{"compound": "PdAuBe", "space_group": "P4mm, tetragonal", "method": "r²SCAN", "total magnetic moment per atom [μB per atom]": 0.00}
{"compound": "CaCdGe2O6", "space_group": "R3", "method": "r²SCAN", "total magnetic moment per atom [μB per atom]": 0.00}
{"compound": "TlIrCl6", "space_group": "R-3, rhombohedral", "method": "rev-vdW-DF2", "total magnetic moment per atom [μB per atom]": 0.00}
{"compound": "InTaS2", "space_group": "P-6m2, hexagonal", "method": "r²SCAN", "total magnetic moment per atom [μB per atom]": 0.00}
{"compound": "RbIO3", "space_group": "R3m, rhombohedral", "method": "r²SCAN", "total magnetic moment per atom [μB per atom]": 0.00}
{"compound": "Ca2Hg", "space_group": "Pnma", "method": "r2SCAN+rVV10", "total magnetic moment per atom [μB per atom]": 0.00}
{"compound": "ordered Cs0.5K0.5LaO2", "space_group": "Pm, monoclinic", "method": "PBEsol", "total magnetic moment per atom [μB per atom]": 0.00}
{"compound": "LuGeF7", "space_group": "P212121, orthorhombic", "method": "r²SCAN", "total magnetic moment per atom [μB per atom]": 0.00}
{"compound": "Ag2HgSnTe4", "space_group": "I-42m, tetragonal", "method": "r2SCAN+rVV10", "total magnetic moment per atom [μB per atom]": 0.00}
{"compound": "RbBiO2", "space_group": "Ima2", "method": "r²SCAN", "total magnetic moment per atom [μB per atom]": 0.00}
{"compound": "LiZrAlSi2", "space_group": "P3m1", "method": "r²SCAN", "total magnetic moment per atom [μB per atom]": 0.00}
{"compound": "LiNb3I8", "space_group": "P3m1, trigonal", "method": "r2SCAN+D4", "total magnetic moment per atom [μB per atom]": 0.00}
{"compound": "Li4Y3S5", "space_group": "R-3m, rhombohedral", "method": "r2SCAN+rVV10", "total magnetic moment per atom [μB per atom]": 0.00}
{"compound": "NaCaCu2O4", "space_group": "Amm2", "method": "rev-vdW-DF2", "total magnetic moment per atom [μB per atom]": 0.00}
{"compound": "Li2IrSb", "space_group": "F-43m, cubic", "method": "r2SCAN+rVV10", "total magnetic moment per atom [μB per atom]": 0.00}
{"compound": "ScTaO4", "space_group": "Cmmm", "method": "PBEsol", "total magnetic moment per atom [μB per atom]": 0.00}